| Formula | Case | Theory | Remark | Mean length of the stretching bonds [Å] |
|---|---|---|---|---|
| amorphous SiO₂ with 4.1 OH/nm² | band of the O-H stretch of hydrogen-bonded OH bonded to Si (the 2nd highest in wavenumber of 3 such; one mode per cell) at the reacting site before the step O-H* + O-SiMe2(NMe2)* → (O)2SiMe2* + HNMe2 (earlier: SiMe2(NMe2)2 binds at O-H and loses NMe2 as HNMe2), 1.5 nm² per periodic cell | DFT-PBEsol | one small patch, and a learned potential made the glass | 0.999 |
| otherwise hydrogen-saturated 2×1 silicon (001) surface | band of the symmetric Sn-H stretch of SnH3 bonded to Ge (one mode per cell) at the reacting site after the step SnH4(g) → SnH3* + H* (at the two atoms of one dimer (bare Ge and bare Ge)), 2.4 nm² per periodic cell | rev-vdW-DF2 | the product may have lower forms | 1.726 |